Calculated properties

crystal	method	remark	nearest Cr neighbor distance at the minimum-energy binding site [Å]	perpendicular height over the clean surface's highest atom, in the most favorable site [Å]	Bader charge at the lowest-energy site [e]	abs(ms) of the adatom from Hirshfeld partitioning, lowest-energy adsorption site [μ_B]
single Ru adatom on Ta(110) with 0.25 ML Cr substituted into the top layer	PBEsol	the added element's arrangement is assumed	2.21	1.52	-0.85	0.00